| crystal | case | theory | remark | +2/+1 trap level above the valence band edge of amorphous La2O3 [eV] |
|---|---|---|---|---|
| an O vacancy near the interface of amorphous La2O3 on amorphous SiO2 | 1.8 Å into the amorphous La2O3 from interface 1 | HISS | one site in one model; a metastable level in HSE06; the glass itself may hold the carrier; the defect moves or rebonds away from this site; a nearby site is lower; a lower state of another sort isn't counted; a lower structure may be missing; the same calculation in HSE06 missed its lab check | 5.04 |